Calculated properties

Crystal & Symmetry & System & experimental value & Theory & Remark & Result \\
\hline
Ba$_{3}$La$_{2}$Bi$_{3}$(10-11) surface & P6$_{3}$/mcm & - & - & r2SCAN+rVV10 & - & surface formation energy 0.69 J m-2 \\
LaAl(BO3)2 & R-3 & - & - & r²SCAN & - & density ρ 4.46 g cm⁻³; energy above the lowest-energy combination of other phases 10 meV atom⁻¹; E$_{coh}$ 6.84 eV per atom \\
NaAlGeO4 & I-4 & - & - & r²SCAN & - & ΔE$_{f}$ -2.41 eV per atom \\
MoBe$_{2}$(110) surface & Fd-3m & - & - & r²SCAN & - & surface formation energy 3.38 J m-2 \\
SrLaIn2As3 & P3m1 & - & - & r2SCAN+rVV10 & - & cell volume per atom 28.7 Å3/atom \\
Cs$_{2}$O(0001) surface & P6$_{3}$/mmc & - & Cs2O (R-3m): electron affinity 0.6 eV (n-type) & r2SCAN+rVV10 & the crystal distorts in a learned potential & semilocal ionisation potential IP = E$_{vac}$ − E$_{V}$ 1.56 eV; semi-local DFT electron affinity (EA) -0.16 eV \\
Ba$_{4}$CuAgBi$_{2}$ & P4/mmm & neutral Ag vacancy, Ag-rich & - & r2SCAN+rVV10 & - & ΔE$_{f}$ 0.00 eV \\
Ba$_{16}$Sr$_{16}$Mg$_{15}$SiP$_{32}$ & Cm & - & - & LAK & - & calculated E$_{g}$ 0.93 eV \\
In$_{2}$Se$_{5}$ & P2$_{1}$2$_{1}$2$_{1}$ & - & - & r2SCAN+D4 & - & density ρ 5.10 g cm⁻³; energy above the lowest-energy combination of other phases 29 meV atom⁻¹ \\
CeZrC$_{2}$ & R-3m & - & - & r²SCAN & - & modulus of elasticity in shear 105 GPa; Young's modulus (Y) 263 GPa \\
PtGaGeSe₆ & Cm & - & - & r2SCAN+D4 & - & ΔE$_{f}$ -0.34 eV per atom \\
Ta$_{12}$MoO$_{33}$ & C2 & - & - & r²SCAN & - & ΔE$_{f}$ -3.02 eV per atom \\
Na$_{2}$Li$_{2}$BaMo$_{3}$O$_{12}$ & I4$_{1}$/acd & no spin & - & r²SCAN & - & density ρ 3.99 g cm⁻³; E$_{coh}$ 5.27 eV per atom \\
CsPt$_{3}$Ga$_{4}$ & P4/mmm & - & - & r²SCAN & - & density ρ 8.99 g cm⁻³; E$_{coh}$ 4.13 eV per atom; density of states at the Fermi energy 0.355 per eV per atom \\
MoCd$_{7}$As$_{15}$Se & P1 & - & - & r2SCAN+rVV10 & - & ΔE$_{f}$ -0.01 eV per atom \\
PbLu$_{15}$Ti$_{16}$O$_{56}$ & Cm & - & - & r²SCAN & - & density ρ 7.33 g cm⁻³; energy above the lowest-energy combination of other phases 23 meV atom⁻¹; E$_{coh}$ 6.94 eV per atom \\